Hf2GaN (P63/mmc) | r2SCAN | net spin moment 0.0 Bohr magnetons per atom